Calculated properties

DFT (r2SCAN) gives F occupying the oxygen site in amorphous 3:2:1 In-Ga-Zn oxide (remark: a learned potential made the glass; not checked against measurements; some of the neutral vacancies are shallow in r2SCAN, and may ionise in a larger cell) a standard deviation over sites of the Fermi level, counted upwards from the conduction band minimum, at which the ion takes two electrons and parts into a neutral O vacancy and a distant ion (charge +1) of 0.15 eV.

DFT (r2SCAN) gives the O-site F dopant in low-density a-InGaZnO4 (5.53 g/cc) (remark: a learned potential made the glass; not checked against measurements; some of the neutral vacancies are shallow in r2SCAN, and may ionise in a larger cell) a standard deviation over sites of the Fermi level, counted upwards from the conduction band minimum, at which the ion takes two electrons and parts into a neutral O vacancy and a distant ion (charge +1) of 0.16 eV.

DD-PBE0 predicts that Cl on O's site in amorphous In-Zn oxide (In:Zn = 1:5) (remark: a learned potential made the glass; not checked against measurements; the sites that gave a value needn't be typical; some of the neutral vacancies are shallow in r2SCAN, and may ionise in a larger cell) has a standard deviation over sites of the Fermi level, counted upwards from the conduction band minimum, at which the ion takes two electrons and parts into a neutral O vacancy and a distant ion (charge +1) of 0.27 eV.

DD-PBE0 gives one F atom replacing one O atom in amorphous In-Ga oxide (In:Ga atomic ratio 2:1) (remark: a learned potential made the glass; not checked against measurements; the sites that gave a value needn't be typical; some of the neutral vacancies are shallow in r2SCAN, and may ionise in a larger cell) a standard deviation over sites of the Fermi level, counted upwards from the conduction band minimum, at which the ion takes two electrons and parts into a neutral O vacancy and a distant ion (charge +1) of 0.15 eV.